Computed values

At the WC level, thortveitite-type Mg2As2O7 (space group C2/m) (+2% uniaxial strain along [100]) (remark: doubtful) shows a hole mass (harmonic mean over directions) of 2.463 m_e.